DFT results

Within r²SCAN, CsBS3O11 in P21/c is found to have a calculated minimum direct energy gap of 6.71 eV.
Ca2AuSb in #225 was studied in HSE06, where its calculated minimum direct energy gap equals 0.36 eV, its calculated band gap in the presence of spin-orbit coupling equals 0.08 eV and its calculated lowest direct energy gap with spin–orbit effects equals 0.08 eV.
MgTeO4 in #30 was studied in HSE06, where its calculated minimum direct energy gap equals 3.33 eV, its calculated band gap in the presence of spin-orbit coupling equals 3.34 eV and its calculated lowest direct energy gap with spin–orbit effects equals 3.34 eV.
MgPtSe2 in #71 was studied in HSE06, where its calculated minimum direct energy gap equals 1.45 eV, its calculated band gap in the presence of spin-orbit coupling equals 0.18 eV and its calculated lowest direct energy gap with spin–orbit effects equals 1.34 eV.
Within HSE06, Cs2USe2Br2 in I4/mmm is found to have a calculated minimum direct energy gap of 2.05 eV.
Within HSE06, AcGeF7 in #11 is found to have a calculated minimum direct energy gap of 8.85 eV, a calculated band gap in the presence of spin-orbit coupling of 8.81 eV and a calculated lowest direct energy gap with spin–orbit effects of 8.84 eV.
CaSn2F6 in C2/c was studied in HSE06, where its calculated minimum direct energy gap equals 4.56 eV, its calculated band gap in the presence of spin-orbit coupling equals 4.48 eV and its calculated lowest direct energy gap with spin–orbit effects equals 4.55 eV.
Cs2NbCl4F2 in #139 was studied in HSE06, where its calculated minimum direct energy gap equals 2.57 eV.
Within HSE06, K4Al3Si3O12Cl sodalite is found to have a calculated minimum direct energy gap of 6.30 eV and a calculated band gap in the presence of spin-orbit coupling of 6.30 eV.
Within HSE06, Cs2HPO4·2H2O in #14 is found to have a calculated minimum direct energy gap of 6.55 eV and a calculated band gap in the presence of spin-orbit coupling of 6.54 eV.
Within HSE06, C8H3Cl3N2O2 in P-1 is found to have a calculated minimum direct energy gap of 3.92 eV and a calculated band gap in the presence of spin-orbit coupling of 3.88 eV.
Within HSE06, chalcopyrite In0.5Ga0.5P in #122 is found to have a calculated minimum direct energy gap of 1.97 eV and a calculated band gap in the presence of spin-orbit coupling of 1.95 eV. In experiments on In0.5Ga0.5P (alloy, F-43m), the band gap is 1.85 eV (direct) and the band gap is 1.9 eV (298 K, direct, random alloy (disordered Ga/In)).
Within HSE06, Cs4TlPu3O12 in #12 is found to have a calculated minimum direct energy gap of 2.31 eV.
Cu2In2O5 in Pna21 was studied in HSE06, where its calculated minimum direct energy gap equals 2.54 eV.
gold(III) fluoride in #178 was studied in HSE06, where its calculated minimum direct energy gap equals 3.62 eV, its calculated band gap in the presence of spin-orbit coupling equals 3.47 eV and its calculated lowest direct energy gap with spin–orbit effects equals 3.49 eV.
Within HSE06, Ba2SrBi2 in #36 is found to have a calculated minimum direct energy gap of 1.33 eV, a calculated band gap in the presence of spin-orbit coupling of 0.88 eV and a calculated lowest direct energy gap with spin–orbit effects of 0.95 eV.
Fe2V3Sb(PO4)6 in #1 was studied in HSE06, where its calculated minimum direct energy gap equals 3.05 eV and its calculated band gap in the presence of spin-orbit coupling equals 3.04 eV.
Within HSE06, K5CuSb2 in R-3m is found to have a calculated minimum direct energy gap of 1.66 eV, a calculated band gap in the presence of spin-orbit coupling of 1.34 eV and a calculated lowest direct energy gap with spin–orbit effects of 1.51 eV.
C12H24Cl2CuMn2N4O8 in #2 was studied in HSE06, where its calculated minimum direct energy gap equals 3.32 eV.
Within HSE06, Sm3SbO3 in #12 (remark: 4f levels left out) is found to have a calculated minimum direct energy gap of 1.46 eV, a calculated band gap in the presence of spin-orbit coupling of 1.02 eV and a calculated lowest direct energy gap with spin–orbit effects of 1.45 eV.
Within r2SCAN+U+rVV10, CeMnI6 in #162 is found to have a calculated minimum direct energy gap of 0.73 eV and a calculated band gap in the presence of spin-orbit coupling of 0.57 eV.
Within HSE06, GaZrMoO6 in P42nm is found to have a calculated minimum direct energy gap of 2.31 eV.
Cr2SnV3(PO4)6 in P1 was studied in HSE06, where its calculated minimum direct energy gap equals 0.53 eV.
Within HSE06, AgCuHfSe3 in #63 is found to have a calculated minimum direct energy gap of 1.05 eV, a calculated band gap in the presence of spin-orbit coupling of 0.99 eV and a calculated lowest direct energy gap with spin–orbit effects of 1.01 eV.
Within HSE06, YCuSe2 in #156 is found to have a calculated minimum direct energy gap of 2.49 eV and a calculated band gap in the presence of spin-orbit coupling of 1.94 eV.
RhH2Cl6 in #15 was studied in HSE06, where its calculated minimum direct energy gap equals 1.25 eV.
Within HSE06, zirconium tetrabromide in #15 is found to have a calculated minimum direct energy gap of 3.71 eV and a calculated band gap in the presence of spin-orbit coupling of 3.58 eV.
Within HSE06, C33H34BLiN2O6 in #1 is found to have a calculated minimum direct energy gap of 4.58 eV and a calculated band gap in the presence of spin-orbit coupling of 4.58 eV.
Within HSE06, LiZr2N3 in Immm is found to have a calculated minimum direct energy gap of 1.71 eV and a calculated band gap in the presence of spin-orbit coupling of 1.60 eV.
Within HSE06, La6US12 in #148 is found to have a calculated minimum direct energy gap of 2.08 eV, a calculated band gap in the presence of spin-orbit coupling of 1.78 eV and a calculated lowest direct energy gap with spin–orbit effects of 1.83 eV.
Y3BiSe6 in #11 was studied in HSE06, where its calculated minimum direct energy gap equals 2.16 eV, its calculated band gap in the presence of spin-orbit coupling equals 1.48 eV and its calculated lowest direct energy gap with spin–orbit effects equals 1.52 eV.
Rb2LiAmCl6 in #225 was studied in HSE06, where its calculated minimum direct energy gap equals 3.10 eV.